{"compound": "EuPd3S4", "space_group": "Pm-3n", "method": "r2SCAN", "Fermi-level DOS projected onto Eu 5d orbitals (per eV per Eu atom)": 0.039, "Fermi-level DOS projected onto Eu 4f orbitals (per eV per Eu atom)": 3.04, "Fermi-level DOS projected onto Pd 4d orbitals (per eV per Pd atom)": 0.26, "Fermi-level DOS projected onto S 3p orbitals (per eV per S atom)": 0.25}
{"compound": "AgAu2Mg2Sc2Zn", "space_group": "P-4m2", "method": "r2SCAN", "Fermi-level DOS projected onto Sc 3d orbitals (per eV per Sc atom)": 1.21, "Fermi-level DOS projected onto Ag 4d orbitals (per eV per Ag atom)": 0.059, "Fermi-level DOS projected onto Au 5d orbitals (per eV per Au atom)": 0.078, "Fermi-level DOS projected onto Zn 3d orbitals (per eV per Zn atom)": 0.011}
{"compound": "AlSiZr4", "space_group": "I422", "method": "r2SCAN", "Fermi-level DOS projected onto Zr 4d orbitals (per eV per Zr atom)": 0.87, "Fermi-level DOS projected onto Al 3p orbitals (per eV per Al atom)": 0.37, "Fermi-level DOS projected onto Si 3p orbitals (per eV per Si atom)": 0.15}
{"compound": "Au2TiZn3", "space_group": "C2/m", "method": "r2SCAN", "Fermi-level DOS projected onto Ti 3d orbitals (per eV per Ti atom)": 1.09, "Fermi-level DOS projected onto Au 5d orbitals (per eV per Au atom)": 0.064, "Fermi-level DOS projected onto Zn 3d orbitals (per eV per Zn atom)": 0.007}
{"compound": "Ag5Al6", "space_group": "C2/m", "method": "r2SCAN", "Fermi-level DOS projected onto Ag 4d orbitals (per eV per Ag atom)": 0.050, "Fermi-level DOS projected onto Al 3p orbitals (per eV per Al atom)": 0.27}
{"compound": "Pd6AlBi", "space_group": "P4/mmm", "method": "r2SCAN", "Fermi-level DOS projected onto Pd 4d orbitals (per eV per Pd atom)": 0.23, "Fermi-level DOS projected onto Al 3p orbitals (per eV per Al atom)": 0.045, "Fermi-level DOS projected onto Bi 6s orbitals (per eV per Bi atom)": 0.005, "Fermi-level DOS projected onto Bi 6p orbitals (per eV per Bi atom)": 0.15}
{"compound": "PtS2Se4Ta2", "space_group": "C2/m", "method": "r2SCAN+rVV10", "Fermi-level DOS projected onto Pt 5d orbitals (per eV per Pt atom)": 0.090, "Fermi-level DOS projected onto Ta 5d orbitals (per eV per Ta atom)": 0.32, "Fermi-level DOS projected onto Se 4p orbitals (per eV per Se atom)": 0.058, "Fermi-level DOS projected onto S 3p orbitals (per eV per S atom)": 0.059}
{"compound": "Al3CuRh2", "space_group": "Cmmm", "method": "r2SCAN", "Fermi-level DOS projected onto Rh 4d orbitals (per eV per Rh atom)": 0.56, "Fermi-level DOS projected onto Cu 3d orbitals (per eV per Cu atom)": 0.12, "Fermi-level DOS projected onto Al 3p orbitals (per eV per Al atom)": 0.24}
{"compound": "Ba3Ta5O15", "space_group": "P4/mbm", "method": "r2SCAN", "Fermi-level DOS projected onto Ba 5d orbitals (per eV per Ba atom)": 0.015, "Fermi-level DOS projected onto Ta 5d orbitals (per eV per Ta atom)": 0.43, "Fermi-level DOS projected onto O 2p orbitals (per eV per O atom)": 0.013}
{"compound": "MoVW6", "space_group": "Cmmm", "method": "r2SCAN", "Fermi-level DOS projected onto V 3d orbitals (per eV per V atom)": 0.59, "Fermi-level DOS projected onto W 5d orbitals (per eV per W atom)": 0.29, "Fermi-level DOS projected onto Mo 4d orbitals (per eV per Mo atom)": 0.32}
{"compound": "cubic BaFeO3", "space_group": "Pm-3m", "method": "r2SCAN+U", "Fermi-level DOS projected onto Ba 5d orbitals (per eV per Ba atom)": 0.005, "Fermi-level DOS projected onto Fe 3d orbitals (per eV per Fe atom)": 0.093, "Fermi-level DOS projected onto O 2p orbitals (per eV per O atom)": 0.24}
{"compound": "Zr2Nb3Ge4", "space_group": "P21/c", "method": "r2SCAN", "Fermi-level DOS projected onto Zr 4d orbitals (per eV per Zr atom)": 0.45, "Fermi-level DOS projected onto Nb 4d orbitals (per eV per Nb atom)": 0.58, "Fermi-level DOS projected onto Ge 4s orbitals (per eV per Ge atom)": 0.006, "Fermi-level DOS projected onto Ge 4p orbitals (per eV per Ge atom)": 0.084}
{"compound": "AgCuPSe4", "space_group": "I-4", "method": "r2SCAN+rVV10", "Fermi-level DOS projected onto Ag 4d orbitals (per eV per Ag atom)": 0.54, "Fermi-level DOS projected onto Cu 3d orbitals (per eV per Cu atom)": 1.08, "Fermi-level DOS projected onto P 3p orbitals (per eV per P atom)": 0.033, "Fermi-level DOS projected onto Se 4p orbitals (per eV per Se atom)": 1.07}
{"compound": "Mg2MnRh3", "space_group": "Cmmm", "method": "r2SCAN", "Fermi-level DOS projected onto Mn 3d orbitals (per eV per Mn atom)": 0.41, "Fermi-level DOS projected onto Rh 4d orbitals (per eV per Rh atom)": 0.57}
{"compound": "Hf6IrBi2", "space_group": "P-62m", "method": "r2SCAN", "Fermi-level DOS projected onto Hf 5d orbitals (per eV per Hf atom)": 0.63, "Fermi-level DOS projected onto Ir 5d orbitals (per eV per Ir atom)": 0.31, "Fermi-level DOS projected onto Bi 6s orbitals (per eV per Bi atom)": 0.005, "Fermi-level DOS projected onto Bi 6p orbitals (per eV per Bi atom)": 0.043}
{"compound": "Ir5La2Rh2", "space_group": "R-3m", "method": "r2SCAN", "Fermi-level DOS projected onto La 5d orbitals (per eV per La atom)": 0.26, "Fermi-level DOS projected onto La 4f orbitals (per eV per La atom)": 0.055, "Fermi-level DOS projected onto Rh 4d orbitals (per eV per Rh atom)": 1.00, "Fermi-level DOS projected onto Ir 5d orbitals (per eV per Ir atom)": 0.84}
{"compound": "MgMnNiRh", "space_group": "F-43m", "method": "r2SCAN", "Fermi-level DOS projected onto Mn 3d orbitals (per eV per Mn atom)": 0.35, "Fermi-level DOS projected onto Ni 3d orbitals (per eV per Ni atom)": 0.25, "Fermi-level DOS projected onto Rh 4d orbitals (per eV per Rh atom)": 0.31}
{"compound": "IrSc3Si3", "space_group": "C2/m", "method": "r2SCAN", "Fermi-level DOS projected onto Sc 3d orbitals (per eV per Sc atom)": 0.63, "Fermi-level DOS projected onto Ir 5d orbitals (per eV per Ir atom)": 0.43, "Fermi-level DOS projected onto Si 3p orbitals (per eV per Si atom)": 0.19}
{"compound": "Al4AuCa2Ga3", "space_group": "P-4m2", "method": "r2SCAN", "Fermi-level DOS projected onto Ca 3d orbitals (per eV per Ca atom)": 0.22, "Fermi-level DOS projected onto Au 5d orbitals (per eV per Au atom)": 0.078, "Fermi-level DOS projected onto Ga 4s orbitals (per eV per Ga atom)": 0.016, "Fermi-level DOS projected onto Ga 4p orbitals (per eV per Ga atom)": 0.19, "Fermi-level DOS projected onto Al 3p orbitals (per eV per Al atom)": 0.17}
{"compound": "Ba2IrRh3Sb4", "space_group": "P-4m2", "method": "r2SCAN", "Fermi-level DOS projected onto Ba 5d orbitals (per eV per Ba atom)": 0.40, "Fermi-level DOS projected onto Rh 4d orbitals (per eV per Rh atom)": 0.53, "Fermi-level DOS projected onto Ir 5d orbitals (per eV per Ir atom)": 0.73, "Fermi-level DOS projected onto Sb 5s orbitals (per eV per Sb atom)": 0.031, "Fermi-level DOS projected onto Sb 5p orbitals (per eV per Sb atom)": 0.35}
{"compound": "SmCo12B6", "space_group": "R-3m", "method": "r2SCAN", "Fermi-level DOS projected onto Sm 5d orbitals (per eV per Sm atom)": 0.29, "Fermi-level DOS projected onto Co 3d orbitals (per eV per Co atom)": 0.71, "Fermi-level DOS projected onto B 2p orbitals (per eV per B atom)": 0.16}
{"compound": "Ba4GdPt3O12", "space_group": "C2/m", "method": "r2SCAN", "Fermi-level DOS projected onto Ba 5d orbitals (per eV per Ba atom)": 0.057, "Fermi-level DOS projected onto Gd 5d orbitals (per eV per Gd atom)": 0.020, "Fermi-level DOS projected onto Gd 4f orbitals (per eV per Gd atom)": 0.071, "Fermi-level DOS projected onto Pt 5d orbitals (per eV per Pt atom)": 0.97, "Fermi-level DOS projected onto O 2p orbitals (per eV per O atom)": 0.35}
{"compound": "Nb5SbTa6", "space_group": "Immm", "method": "r2SCAN", "Fermi-level DOS projected onto Ta 5d orbitals (per eV per Ta atom)": 1.04, "Fermi-level DOS projected onto Nb 4d orbitals (per eV per Nb atom)": 0.98, "Fermi-level DOS projected onto Sb 5s orbitals (per eV per Sb atom)": 0.048, "Fermi-level DOS projected onto Sb 5p orbitals (per eV per Sb atom)": 0.20}
{"compound": "FeNbNi14", "space_group": "P4/mmm", "method": "r2SCAN", "Fermi-level DOS projected onto Nb 4d orbitals (per eV per Nb atom)": 0.56, "Fermi-level DOS projected onto Fe 3d orbitals (per eV per Fe atom)": 0.41, "Fermi-level DOS projected onto Ni 3d orbitals (per eV per Ni atom)": 1.16}